First-principles data

Rb2NaNpSe4 in P2/m; r²SCAN+rVV10; avg. Bader charge (Rb): 0.79 e; avg. Bader charge (Na): 0.86 e; avg. Bader charge (Np): 1.89 e; avg. Bader charge (Se): -1.08 e
B4PdSc in Pbam; DFT-r2SCAN; λ at the reflectance dip: 570 nm; reflectance at the dip minimum: 41 %
Mo2NaO8Sc in P-3m1; DFT-r2SCAN; average atomic basin volume of sodium from Bader analysis: 9.2 Å3; average atomic basin volume of scandium from Bader analysis: 8.4 Å3; average atomic basin volume of molybdenum from Bader analysis: 11.1 Å3; average atomic basin volume of oxygen from Bader analysis: 17.9 Å3
AgMg3Sr in P2_1/m; DFT-r2SCAN; bare Drude plasma energy: 4.52 eV; smallest principal Drude plasma energy ħω_p: 4.24 eV; lowest bulk plasmon energy: 9.34 eV; −ε_1/ε_2 at 633 nm: 1.2; solar absorptivity of the opaque material: 24 %; luminous transmittance of a 10 nm thick film: 32 %
IrLa6Pt3 in P2_1/c; DFT-r2SCAN; Pt 5d electron count per atom (filled states): 8.9; mean energy of the filled platinum 5d states measured from the Fermi level: -3.58 eV
shandite-type Ni3Pb2Se2 in R-3m; DFT-r2SCAN; magnetic moment: 0.04 μ_B/atom
Ga4Mg4Zn3 in P2/m; DFT-r2SCAN; bare Drude plasma energy: 7.58 eV; smallest principal Drude plasma energy ħω_p: 5.72 eV; lowest bulk plasmon energy: 12.83 eV; −ε_1/ε_2 at 633 nm: 0.44; solar absorptivity of the opaque material: 20 %; luminous transmittance of a 10 nm thick film: 12 %
Ag2BaS2 in I4/mmm; DFT-r2SCAN; r²SCAN energy gap without spin-orbit interaction: 1.38 eV